Simulation summary

crystal & symmetry & system & functional & remark & PAW-sphere p spin population of the atom [electrons] \\
\hline
wurtzite gallium nitride & P6_3mc & F–Mn complex (F_N–Mn_Ga), charge +1, spin 5/2, about Cs symmetry, nucleus: N with 3 Ga at 1.90 to 1.92 Å and 1 Mn at 2.03 Å, 2.03 Å from the atom with the most spin & hybrid DFT (HSE06) & - & 0.013 \\
MgO & Fm-3m & Ti on Mg's site next to a vacancy of Mg, charge +2, spin 1, about C2v symmetry, nucleus: O with 6 Mg at 2.08 to 2.14 Å, 2.95 Å from the atom with the most spin, mean of 4 alike & hybrid DFT (HSE06) & HSE06, which gave the structure, may spread the hole too far & 0.025 \\
monoclinic zirconia & P2_1/c & Ge–N complex (Ge_Zr–N_O), charge 0, spin 1/2, on the O site with 3 Zr at a mean 2.09 Å, about C1 symmetry, nucleus: O with 3 Zr at 2.03 to 2.17 Å, 3.01 Å from the atom with the most spin & hybrid DFT (HSE06) & this charge is never the stable one & 0.015 \\
wurtzite AlN & P63mc & Y on Al's site next to interstitial N, charge +1, spin 1, about C1 symmetry, nucleus: N with 1 N at 1.25 Å, 2 Al at 1.88 to 1.95 Å and 1 Y at 2.39 Å, part of the defect, 1.25 Å from the atom with the most spin & hybrid DFT (HSE06) & - & 0.445 \\
ordered Hf0.5Zr0.5O2 & Pc & Ga–vacancy complex (Ga_Hf–V_O), polar orthorhombic phase, Hf and Zr in alternate (001) planes, charge +2, spin 1/2, on the O site with 2 Hf and 1 Zr at a mean 2.11 Å, about C1 symmetry, nucleus: O with 1 Hf at 2.07 Å, 2 Zr at 2.07 to 2.19 Å and 1 Ga at 2.37 Å, 2.71 Å from the atom with the most spin & hybrid DFT (HSE06) & - & 0.029 \\
monoclinic hafnium oxide & - & Pb-on-Hf substitution (Pb_Hf), charge -1, spin 1/2, about C1 symmetry, nucleus: O with 2 Hf at 1.99 to 2.08 Å and 1 Pb at 2.16 Å, 2.16 Å from the atom with the most spin & hybrid DFT (HSE06) & this charge is never the stable one & 0.083 \\
rutile germanium dioxide & P4_2/mnm & vanadium-on-Ge substitution, charge 0, spin 1/2, about D2h symmetry, nucleus: O with 2 Ge at 1.88 Å and 1 V at 1.92 Å, 1.92 Å from the atom with the most spin, mean of 2 alike & hybrid DFT (HSE06) & - & -0.016 \\
bixbyite In2O3 & Ia-3 & N on O's site next to Ti on In's site, charge +3, spin 1/2, on the In site with 6 O at a mean 2.19 Å, about C1 symmetry, nucleus: N with 1 O at 1.34 Å, 1 Ti at 1.97 Å and 1 In at 2.52 Å, part of the defect and with the most spin & hybrid DFT (HSE06) & - & 0.423 \\
anatase titanium dioxide & I4_1/amd & N–N complex (N_O–N_O), charge -1, spin 1/2, about C1 symmetry, nucleus: O with 3 Ti at 1.93 to 1.99 Å, 2.76 Å from the atom with the most spin & hybrid DFT (HSE06) & this charge is never the stable one & 0.025 \\
hexagonal lanthanum oxide & - & N–Si complex (N_O–Si_La), charge +3, spin 1/2, on the O site with 4 La at a mean 2.39 Å, about C1 symmetry, nucleus: O with 1 Si at 1.64 Å and 3 La at 2.43 to 2.59 Å, 2.75 Å from the atom with the most spin & hybrid DFT (HSE06) & - & 0.012 \\
tetragonal strontium titanate & I4/mcm & F–Mg complex (F_O–Mg_Ti), charge 0, spin 1/2, on the O site with 4 Sr and 2 Ti at a mean 2.49 Å, about C1 symmetry, nucleus: O with 1 Ti at 1.84 Å, 1 Mg at 2.01 Å and 4 Sr at 2.72 to 2.85 Å, 2.78 Å from the atom with the most spin & hybrid DFT (HSE06) & this charge is never the stable one; some of the distortion may be the host's own & 0.044 \\
α-alumina & R-3c & Rh-on-Al substitution (Rh_Al), charge +2, spin 1, about C1 symmetry, nucleus: O with 1 Rh at 1.84 Å and 3 Al at 1.93 to 2.11 Å, 1.84 Å from the atom with the most spin & hybrid DFT (HSE06) & - & 0.258 \\